BaSrHfTiO6 (No. 47)
functional: DFT-r2SCAN
formation enthalpy: -3.52 eV atom⁻¹

WSnO4 (1 0 0) surface (No. 65), film thickness 3.4 Å
functional: DFT-PBEsol
WF: 7.05 eV

InSb3Se3Te3 (No. 8)
functional: MACE-MPA-0+D3(BJ) (machine-learned potential)
min. optical phonon freq. at Γ (imag. as negative): 39.07 cm^-1

ZrPtGe2 (No. 51)
functional: MACE-MPA-0 (machine-learned potential)
atomic volume: 17.7 Å³/atom